DFT results

* Ti₅Si₃ (P6₃/mcm, No. 193), antimony impurity atoms dissolved, chemical potentials bounded by the elemental phases or spontaneous vacancy formation, competing compounds not considered: RPBE on r2SCAN geometries (remark: not checked against measurements) activation energy for interstitial diffusion at equilibrium under Ti-rich conditions, referenced to the most stable site 4.53 eV, activation energy for interstitial diffusion at equilibrium under Si-rich conditions, referenced to the most stable site 2.91 eV